Simulation summary

crystal, system, method, remark, binding energy (positive if bound) relative to interstitial F 5.4 Å into the amorphous In3GaZn2O8 (Fermi level at the VBM of amorphous In3GaZn2O8) [eV], binding energy (positive if bound) relative to interstitial F 5.4 Å into the amorphous In3GaZn2O8 (Fermi level at mid-gap of amorphous In3GaZn2O8) [eV], binding energy (positive if bound) relative to interstitial F 5.4 Å into the amorphous In3GaZn2O8 (Fermi level at the CBM of amorphous In3GaZn2O8) [eV]
F-decorated O vacancy near the interface of amorphous HfO2 on amorphous In3GaZn2O8, "depth in a-In3GaZn2O8 = 0.5 Å, relative to interface 2", r2SCAN, one site in one model; the defect moves or rebonds away from this site; a lower structure may be missing; not checked against measurements, 0.53, 1.34, 1.34